Computed values

- ReMoS4, 2D slab: GGA-PBE WF 4.47 eV
- TiSSe, 2D slab: HSE03 (remark: doubtful: this k-mesh is coarse for a metal) WF 5.26 eV
- Ta2CTe2, 2D slab: PBE+SOC WF 4.20 eV
- YCBr, sheet: GGA-PBEsol WF 4.63 eV
- Hf4SeS3Te4, 2D slab: r²SCAN WF 4.66 eV
- NbInS3, 2D slab, +0.75% equibiaxial in-plane strain: DFT-LDA (remark: doubtful) WF 4.49 eV
- Si, 2D slab: revTPSS (remark: doubtful) WF 4.59 eV
- NbMoS4, 2D slab, at the lattice parameters of MoVS4: GGA-PBE WF 5.95 eV